DFT results

RbSn3Sb3 (#62) (temperature: 900, bands: hse06, doping: 19) was studied in Boltzmann transport with scattering in proportion to the density of states (r2SCAN's bands fitted to HSE06's, with spin-orbit coupling), where its Seebeck coefficient α at 900 K for 10¹⁹ cm⁻³ electron doping with relaxation time τ ∝ 1/DOS equals -361 μV K⁻¹ and its Seebeck coefficient α at n_h = 10¹⁹ cm⁻³ and T = 900 K with relaxation time τ ∝ 1/DOS equals 372 μV K⁻¹.

TlGaTeS (Fmmm) (temperature: 900, bands: hse06, doping: 19) was studied in Boltzmann transport with scattering in proportion to the density of states (r2SCAN's bands fitted to HSE06's, with spin-orbit coupling), where its Seebeck coefficient α at 900 K for 10¹⁹ cm⁻³ electron doping with relaxation time τ ∝ 1/DOS equals -299 μV K⁻¹ and its Seebeck coefficient α at n_h = 10¹⁹ cm⁻³ and T = 900 K with relaxation time τ ∝ 1/DOS equals 295 μV K⁻¹.

Within Boltzmann transport with scattering in proportion to the density of states (r2SCAN's bands fitted to HSE06's, with spin-orbit coupling), AgCu3O2 (#166) (temperature: 900, bands: hse06, doping: 19) is found to have a Seebeck coefficient α at 900 K for 10¹⁹ cm⁻³ electron doping with relaxation time τ ∝ 1/DOS of -455 μV K⁻¹ and a Seebeck coefficient α at n_h = 10¹⁹ cm⁻³ and T = 900 K with relaxation time τ ∝ 1/DOS of 417 μV K⁻¹.

Within Boltzmann transport with scattering in proportion to the density of states (r2SCAN's bands fitted to HSE06's, with spin-orbit coupling), Zn2BiSb3 (P41) (temperature: 900, bands: hse06, doping: 19) is found to have a Seebeck coefficient α at 900 K for 10¹⁹ cm⁻³ electron doping with relaxation time τ ∝ 1/DOS of -444 μV K⁻¹ and a Seebeck coefficient α at n_h = 10¹⁹ cm⁻³ and T = 900 K with relaxation time τ ∝ 1/DOS of 385 μV K⁻¹.

Ba3BN3 (#63) (temperature: 900, bands: hse06, doping: 19) was studied in Boltzmann transport with scattering in proportion to the density of states (r2SCAN's bands fitted to HSE06's, with spin-orbit coupling), where its Seebeck coefficient α at 900 K for 10¹⁹ cm⁻³ electron doping with relaxation time τ ∝ 1/DOS equals -399 μV K⁻¹ and its Seebeck coefficient α at n_h = 10¹⁹ cm⁻³ and T = 900 K with relaxation time τ ∝ 1/DOS equals 484 μV K⁻¹.

Within Boltzmann transport with scattering in proportion to the density of states (r2SCAN's bands fitted to HSE06's, with spin-orbit coupling), Cu3Au3Ta2Te8 (#160) (temperature: 900, bands: hse06, doping: 19) is found to have a Seebeck coefficient α at 900 K for 10¹⁹ cm⁻³ electron doping with relaxation time τ ∝ 1/DOS of -498 μV K⁻¹ and a Seebeck coefficient α at n_h = 10¹⁹ cm⁻³ and T = 900 K with relaxation time τ ∝ 1/DOS of 327 μV K⁻¹.

Mg3BiSb5 (I212121) (temperature: 900, bands: hse06, doping: 19) was studied in Boltzmann transport with scattering in proportion to the density of states (r2SCAN's bands fitted to HSE06's, with spin-orbit coupling), where its Seebeck coefficient α at 900 K for 10¹⁹ cm⁻³ electron doping with relaxation time τ ∝ 1/DOS equals -384 μV K⁻¹ and its Seebeck coefficient α at n_h = 10¹⁹ cm⁻³ and T = 900 K with relaxation time τ ∝ 1/DOS equals 416 μV K⁻¹.

TlBiS4 (#54) (temperature: 900, bands: hse06, doping: 19) was studied in Boltzmann transport with scattering in proportion to the density of states (r2SCAN's bands fitted to HSE06's, with spin-orbit coupling), where its Seebeck coefficient α at 900 K for 10¹⁹ cm⁻³ electron doping with relaxation time τ ∝ 1/DOS equals -165 μV K⁻¹ and its Seebeck coefficient α at n_h = 10¹⁹ cm⁻³ and T = 900 K with relaxation time τ ∝ 1/DOS equals 192 μV K⁻¹.